First-principles data

Task: estimate the r2SCAN+rVV10 result for tetrakis(dimethylamido)hafnium adsorbed on a full inhibitor layer of HCOOH (bound by HCOOH + OH* → CHO2* + H2O; 6.7 per nm²), less one molecule per cell, on amorphous HfO$_2$ film surface with an areal OH density of 6.7/nm² (simulation cell cross-section 1.19 nm²) (remark: one patch of a glass that a learned potential made).
Answer: nearest-neighbor distance from the molecule's Hf to inhibitor O 2.36 Å, Δz of the precursor's Hf from the undisturbed layer's top heavy atom, positive above it 2.1 Å and net charge of the adsorbed molecule by Bader charge analysis 0.03 e

Task: estimate the r2SCAN+rVV10 result for tetrakis(dimethylamido)hafnium adsorbed on a full inhibitor layer of acetylacetone (enol) (bound by Hacac + OH* → C5H7O2* + H2O; 2.5 per nm²) on amorphous RuO$_2$ film on Ru(0001) bearing 3.8 OH/nm² (model of the native oxide on Ru) (simulation cell cross-section 1.57 nm²) (remark: its electronic state is in doubt; one patch of a glass that a learned potential made).
Answer: nearest-neighbor distance from the molecule's Hf to inhibitor O 2.10 Å, Δz of the precursor's Hf from the undisturbed layer's top heavy atom, positive above it -0.4 Å and net charge of the adsorbed molecule by Bader charge analysis 0.77 e